Calculated properties

Crystal; Symmetry; Method; Remark; Electron effective mass [electron masses]
BAl3P3Sb; Amm2, No. 38; r2SCAN; -; 0.37
Cs2HfCl4Br2; I4/mmm; AM05; doubtful; 1.78
ordered NaIn0.5Al0.5S2; I-4, No. 82; PBEsol; -; 0.30
Pb3HgSn2S6; C2/m, No. 12; PBEsol; doubtful: the gap is so narrow that the bands may be inverted; 0.13
LuAlWO6; P312, No. 149; AK13; -; 1.59
Cs2KRhH6; Fm-3m, No. 225; LMBJ; -; 1.02
CaTlInCl4; Cm; r2SCAN; -; 0.62
Cu2AlInW4O16; C2; LDA+U; -; 1.75
Rb2TlSbO4; Imm2, No. 44; AM05; -; 0.74
ordered Ga0.875Al0.125Se; P3m1, No. 156; LDA; -; 0.12
ordered Al1.5Ga0.5S1.5Se1.5; R3, No. 146; PBEsol; -; 0.13
CsRbSe; P4_2/mmc, No. 131; r2SCAN; -; 0.34
Mg6ZnS2Se5; R3m, No. 160; PBEsol; -; 0.18
Rb2KTlCl4; P2/m, No. 10; PBEsol; -; 0.62
LiRhF4; Cmmm, No. 65; r2SCAN+D3(BJ); doubtful; 6.12
Zr2PtS3Se3; P3m1, No. 156; TASK; -; 0.65
CaMg2P2; P-3m1; r2SCAN; -; 0.41
CuAgHgSnSe4; I-4, No. 82; HSE06; -; 0.04
Ac2NSeI; C2/m, No. 12; r2SCAN+D3(BJ); -; 0.40
Ba2CuAgO3; Cm, No. 8; PBEsol; -; 0.78
Al2GeTe; I-42d, No. 122; SCAN; doubtful; 0.33
ScHfSbO6; P312; TASK; -; 0.92
K2PbGeBr6; R3, No. 146; PBEsol; -; 0.36
ordered RbMg0.5Cd0.5F3; Fm-3m, No. 225; PBEsol; -; 0.51